At the GW (G0W0 from PBEsol) level, GaB2N3 (Imm2) ((001) plane strained biaxially by +0.8%) shows a calculated band gap of 4.27 eV.
According to r2SCANh, ordered Sn0.25Ge0.75 (P63mc) ((0001) plane strained biaxially by -1%) (remark: doubtful: the step to a band edge, which was taken from another method's bands, may not hold here) has a calculated band gap of 0.00 eV.